Pb₂TeO₅ in #15
functional: r²SCAN shifted to the HSE06 gap
static index of refraction (electronic only): 2.25
electronic dielectric constant: 5.07
index of refraction n for 589 nm light: 2.34
birefringence Δn at long wavelengths: 0.074
589 nm birefringence: 0.087
Abbe number: 18